{"compound": "SrCaSi", "space_group": "P31m", "system": "neutral N interstitial, 27-atom cell, from the pure elements", "method": "r2SCAN", "remark": "doubtful: it includes the strain energy of another functional's geometry", "energy of formation [eV]": -1.46}